First-principles data

When bis(cyclopentadienyl)ruthenium adsorbed on amorphous SiO2 with 4.1 F per nm² (1.45 nm² cell) is calculated with r2SCAN+rVV10 (remark: one patch of a glass that a learned potential made; the slab has a lower form), the d(H_ads–Si_surf), shortest is 2.98 Å and the adsorbate net charge from Bader analysis is 0.03 e.